Calculated properties

r2SCAN+rVV10 gives a Ta atom (bonded to 5 F, and to Ru of the surface) of intact adsorbed TaF5 on clean Ru(0001) (coverage 0.99 per nm²) a shortest Ta–F bond of 1.87 Å, a longest Ta–F bond of 2.00 Å, an interatomic distance of the Ta-Ru bond (adsorbate to substrate) of 2.69 Å and a z coordinate relative to the highest non-hydrogen atom of the slab without adsorbate of 2.5 Å.
r2SCAN+rVV10 gives a Ta atom (bonded to 5 F, and to Ni of the surface) of intact adsorbed TaF5 on bare NiAl(110) (coverage 1.08 per nm²) a shortest Ta–F bond of 1.86 Å, a longest Ta–F bond of 2.15 Å, an interatomic distance of the Ta-Ni bond (adsorbate to substrate) of 2.48 Å and a z coordinate relative to the highest non-hydrogen atom of the slab without adsorbate of 2.3 Å.
r2SCAN+rVV10 gives a Ta atom (bonded to 5 F and H) of intact adsorbed TaF5 on Si(100)-(2×1) with the dangling bond of every dimer atom saturated by one H (coverage 0.85 per nm²) a shortest Ta–F bond of 1.84 Å, a longest Ta–F bond of 1.89 Å, a r(Ta-H) of 2.10 Å and a z coordinate relative to the highest non-hydrogen atom of the slab without adsorbate of 2.6 Å.